Simulation summary

Q: What does rev-vdW-DF2 give for decomposition of adsorbed SiH(CH3)3 to adsorbed SiH(CH3)2 and adsorbed CH3 on Mo(110) with 10.7 preadsorbed O atoms per nm² (A = 1.12 nm²) (remark: this method missed its lab check on clean surfaces' barriers; the layer has a lower arrangement that the search missed; a lower path, on which other bonds change too, may exist; the clean surface's value is doubtful; further bonds break past the saddle)?
A: The energy of the transition state less that on the clean surface, both relative to the gas is 0.36 eV.

Task: estimate the r2SCAN+rVV10//rev-vdW-DF2 result for the reaction (CH3)2NNH2* → CH3N(CH2)NH2* + H* on Ru(0001) precovered with 1.3 cod per nm² (1.59 nm² cell, cod: 1,5-cyclooctadiene) (remark: the same calculation in rev-vdW-DF2 missed its lab check on clean surfaces' barriers; the clean surface's cell may differ in width).
Answer: energy of the transition state less that on the clean surface, both relative to the gas 0.52 eV

Task: estimate the rev-vdW-DF2 result for the reaction Si3H8* → SiH3SiH2* + SiH3* on Ni/Si-terminated NiSi(111) precovered with 1.3 iPr-amd per nm² (1.54 nm² cell, iPr-amd: N,N'-diisopropylacetamidinate) (remark: this method missed its lab check on clean surfaces' barriers; the layer rearranges into a higher form than its reference, and a lower one may exist; the clean surface's cell may differ in width).
Answer: energy of the transition state less that on the clean surface, both relative to the gas 0.07 eV

Q: What does r2SCAN+rVV10//rev-vdW-DF2 give for Si2H6 decomposition (Si2H6* → 2 SiH3*) on Si-terminated Mo3Si(110) predosed with 3.7 PF3 per nm² (A = 1.35 nm²) (remark: the same calculation in rev-vdW-DF2 missed its lab check on clean surfaces' barriers; the layer rearranges into a higher form than its reference, and a lower one may exist; the saddle is mainly another motion than the bond's breaking; the clean surface's value is doubtful)?
A: The energy of the transition state less that on the clean surface, both relative to the gas is 0.84 eV.

Q: What does r2SCAN+rVV10//rev-vdW-DF2 give for the reaction SiCl* → Cl* + Si* on Si-terminated NbSi2(10-12) precovered with 3.9 N per nm² (1.53 nm² cell) (remark: the same calculation in rev-vdW-DF2 missed its lab check on clean surfaces' barriers; the layer has a lower arrangement that the search missed; the surface itself rearranges; the search may have missed a lower arrangement of the layer)?
A: The energy of the transition state less that on the clean surface, both relative to the gas is -0.13 eV.

Task: estimate the optB88-vdW//rev-vdW-DF2 result for the elementary step WBr5(ads) + H(ads) → WBr4(ads) + HBr(ads) on tetragonal WSi2(112) (Si termination) precovered with 7.2 H nm⁻² (A = 1.24 nm²) (remark: the same calculation in rev-vdW-DF2 missed its lab check on clean surfaces' barriers; the barrier may be too high, as the path starts above the reactants' lowest state; the layer rearranges into a higher form than its reference, and a lower one may exist).
Answer: energy of the transition state less that on the clean surface, both relative to the gas 2.01 eV

Q: What does optB88-vdW//rev-vdW-DF2 give for Ta(CH3)3Cl2(ads) → Ta(CH3)2Cl2(ads) + CH3(ads) on Al3Ta(110) (Al termination, Al precoverage 17.2 nm⁻²) (A = 1.4 nm²) (remark: the same calculation in rev-vdW-DF2 missed its lab check on clean surfaces' barriers; it binds differently on the clean surface; DFT didn't follow the whole path; the clean surface's value is doubtful)?
A: The energy of the transition state less that on the clean surface, both relative to the gas is 0.36 eV.

Q: What does optB88-vdW//rev-vdW-DF2 give for the reaction Cu(dmap)2* → Cu(dmap)* + dmap* on Al-terminated θ-CuAl2(001) precovered with 10.9 O per nm² (1.83 nm² cell, dmap: 1-dimethylamino-2-propoxide) (remark: the same calculation in rev-vdW-DF2 missed its lab check on clean surfaces' barriers; the layer has a lower arrangement that the search missed; the surface itself rearranges; the layer rearranges into a higher form than its reference, and a lower one may exist; the clean surface was searched harder than the layer; it binds differently on the clean surface; the clean surface's cell may differ in width; the clean surface's value is doubtful)?
A: The energy of the transition state less that on the clean surface, both relative to the gas is 0.81 eV.

Q: What does rev-vdW-DF2 give for Al(CH3)2Cl* → Al(CH3)2* + Cl* over Al/Ni-terminated NiAl(110) carrying 2.4 dmap/nm² (1.64 nm² cell, dmap: 1-dimethylamino-2-propoxide) (remark: this method missed its lab check on clean surfaces' barriers; the layer has a lower arrangement that the search missed; the clean surface's cell may differ in width)?
A: The energy of the transition state less that on the clean surface, both relative to the gas is 0.56 eV.

Task: estimate the RPBE//rev-vdW-DF2 result for the reaction Ti(N(CH3)2)3(Cp)* → Ti(cyclo[CCHCHCHCH])(N(CH3)2)3* + H* on Si-terminated C54-TiSi2(111) precovered with 13.2 H per nm² (1.82 nm² cell) (remark: the layer has a lower arrangement that the search missed; the surface itself rearranges; counts from the reactant's rearranged layer; the top may be too high, as its layer is in a higher form than the reactant's; the search may have missed a lower arrangement of the layer; may include a further rebuilding of the surface; the clean surface was searched harder than the layer; it binds differently on the clean surface).
Answer: energy of the transition state less that on the clean surface, both relative to the gas 1.08 eV

Task: estimate the optB88-vdW//rev-vdW-DF2 result for the reaction SiH3CH3* → CH3* + SiH3* on Si-terminated PtSi(011) (axes b < a < c) precovered with 6.3 Cl per nm² (A = 1.58 nm²) (remark: the same calculation in rev-vdW-DF2 missed its lab check on clean surfaces' barriers; only an estimate, as no saddle converged; it binds differently on the clean surface).
Answer: energy of the transition state less that on the clean surface, both relative to the gas 0.95 eV

Q: What does RPBE//rev-vdW-DF2 give for the reaction Ti(N(CH3)2)2Cl2* → Ti(N(CH3)2)Cl2* + N(CH3)2* on Al-terminated γ-TiAl(110) precovered with 3.7 N(CH3)2 per nm² (A = 1.37 nm²) (remark: the layer rearranges into a higher form than its reference, and a lower one may exist; it binds differently on the clean surface)?
A: The energy of the transition state less that on the clean surface, both relative to the gas is 5.55 eV.

Q: What does rev-vdW-DF2 give for the reaction Rh(EtCp)(cod)* → Rh(cyclo[C(CHCH3)CHCHCHCH])(cod)* + H* on Rh(111) precovered with 5.7 NH per nm² (1.57 nm² cell, cod: 1,5-cyclooctadiene) (remark: this method missed its lab check on clean surfaces' barriers; it binds differently on the clean surface)?
A: The energy of the transition state less that on the clean surface, both relative to the gas is 1.43 eV.

Q: What does r2SCAN+rVV10//rev-vdW-DF2 give for the reaction Si3H8* → SiH3SiH2* + SiH3* on Si-terminated CoSi2(111) precovered with 1.3 iPr-amd per nm² (1.49 nm² cell, iPr-amd: N,N'-diisopropylacetamidinate) (remark: the same calculation in rev-vdW-DF2 missed its lab check on clean surfaces' barriers; a lower path, on which other bonds change too, may exist; only an estimate, as no saddle converged; the clean surface's cell may differ in width)?
A: The energy of the transition state less that on the clean surface, both relative to the gas is -0.19 eV.

Q: What does RPBE//rev-vdW-DF2 give for the reaction AlH3(N(CH3)3)* → AlH3* + N(CH3)3* on Ir(111) precovered with 3.1 acac per nm² (1.61 nm² cell, acac: acetylacetonate) (remark: the layer has a lower arrangement that the search missed; the barrier may be far too high, as the path may not begin at the reactant's lowest pose; the layer rearranges into a higher form than its reference, and a lower one may exist; the search may have missed a lower arrangement of the layer; only an estimate, as no saddle converged; the clean surface's cell may differ in width; the clean surface's value is doubtful)?
A: The energy of the transition state less that on the clean surface, both relative to the gas is 1.05 eV.

Task: estimate the optB88-vdW//rev-vdW-DF2 result for the reaction Sc(Me-amd)3* → Sc(Me-amd)2* + Me-amd* on Al/Sc-terminated Al3Sc(111) precovered with 6.9 H per nm² (2.03 nm² cell, Me-amd: N,N'-dimethylacetamidinate) (remark: the same calculation in rev-vdW-DF2 missed its lab check on clean surfaces' barriers; the layer rearranges into a higher form than its reference, and a lower one may exist; the search may have missed a lower arrangement of the layer; it binds differently on the clean surface).
Answer: energy of the transition state less that on the clean surface, both relative to the gas 0.71 eV